We ran r²SCAN on a neutral La vacancy in LaN2 [I4/mmm] (24-atom cell) and found that its density of states N(E) averaged over approximately E<sub>F</sub> ± 0.4 eV is 0.585 states/eV per atom.
We ran r²SCAN on a neutral Ag interstitial (Ag<sub>i</sub>) in Ag<sub>4</sub>Zn<sub>2</sub>Al [#65] (supercell size: 28 atoms) (remark: doubtful: the cells may differ in a second way, such as a distortion that only some of them made, so their differences needn't come from the stated change) and found that its density of states N(E) averaged over approximately E<sub>F</sub> ± 0.4 eV is 0.246 states/eV per atom.